Calculated properties

Formula & Space group & Method & Result \\
\hline
AgPt₄Te₈ & F-43m & r2SCAN+rVV10 & electronic density of states N(E_F) with SO coupling 0.35 per eV per atom \\
CaLaGaAl & F-43m & DFT (r2SCAN) & interband imaginary permittivity ε″ at 3 eV 7.6; interband imaginary permittivity ε″ at 5 eV 5.1 \\
LaPtGa₆ & P4/mmm & DFT (r2SCAN) & electronic density of states N(E_F) with SO coupling 0.28 per eV per atom \\
KTaWO₆ & Ima2 & r2SCAN+SOC & valence-band spin splitting Δ_v 2 meV; spin-splitting coefficient α_VB 0.06 eV Å; conduction-band spin splitting 15 meV; conduction-band spin-splitting coefficient α 0.20 eV Å \\
MnFeGa & P6₃/mmc & DFT (r2SCAN) & relative change in magnetic moment per unit volumetric strain, (dM/M)/(dV/V) 0.36; modulus of hydrostatic compression 145 GPa \\
La₂Pd₆Ga & R-3m & DFT (r2SCAN) & average interband contribution to Im(ε) in the 800–2500 nm range 21 \\
Mg₂InGa₃ & C2/c & DFT (r2SCAN) & interband imaginary permittivity ε″ at 3 eV 6.6; interband imaginary permittivity ε″ at 5 eV 1.5 \\
V₆GaSn & Amm2 & DFT (r2SCAN) & Bader volume averaged over V sites 12.9 Å3; Bader volume averaged over Ga sites 18.1 Å3; Bader volume averaged over Sn sites 22.3 Å3 \\
CsLiZrCl₆ & P-31c & r2SCAN+rVV10 & theoretical smallest direct band-gap energy E_g,dir 4.21 eV \\
Ca₂Cu(AsO₄)₂·2H₂O & P2₁/c & r2SCAN+U & heat of formation -1.8 eV atom⁻¹ \\
FeRh₂Pt₉ & P4/mmm & DFT (r2SCAN) & partial DOS of Fe 3d states at E_F per eV and Fe atom 0.38; partial DOS of Rh 4d states at E_F per eV and Rh atom 1.97; partial DOS of Pt 5d states at E_F per eV and Pt atom 1.12 \\
Ag₄Zn₂Ga & Cmmm & DFT (r2SCAN) & absorption cross section per particle volume (C_abs/V) for a small sphere immersed in water, 400 to 700 nm 15 μm²/μm³; absorption cross section per particle volume (C_abs/V) for a small sphere immersed in water, 700 to 1350 nm 3.6 μm²/μm³ \\